SnSTe in P3m1, no. 156
functional: r²SCAN+D3(BJ)
atomic volume: 27 Å³ per atom

CrMoO6 in Pm, no. 6
functional: r²SCAN+rVV10
atomic volume: 14 Å³ per atom

AgCu6 in C2/m, no. 12
functional: PBEsol
atomic volume: 12 Å³ per atom

VFe2CoN in Pmmm, no. 47
functional: PBEsol
remark: doubtful
atomic volume: 10 Å³ per atom